DFT results

(001)-oriented PSe surface (space group P2₁/c, #14), P-terminated, with Se beneath, from the bulk band edges by HSE06 => ionization potential (IP) 6.10 eV
Ag2BeSiS4 (space group I-4), (001) surface, ending in half a plane of AgBe over 2 S, from the bulk band edges by r2SCAN => ionization potential (IP) 6.43 eV
hexagonal YGaO3 (space group P63cm), (10-10) surface, ending in O over YGaO, O and YGaO3, from the bulk band edges by r2SCAN => ionization potential (IP) 5.84 eV
(001)-oriented orthorhombic Y₂TiO₅ surface (space group Pnma, #62), YO-terminated, with O beneath, from the bulk band edges by HSE06 => ionization potential (IP) 6.45 eV